HSE06 (relaxed in HSE06) run on oxygen vacancy (V_O) in amorphous InGaZnO₄ quenched at 3 K/ps, mean across sites (remark: a learned potential made the glass; probably too shallow; leaves out levels buried in the valence band, so may be too shallow; some of its traps are shallow in r2SCAN, and may ionise in a larger cell) finished: filled Kohn-Sham defect level relative to the conduction band minimum, charge 0 = -1.53 eV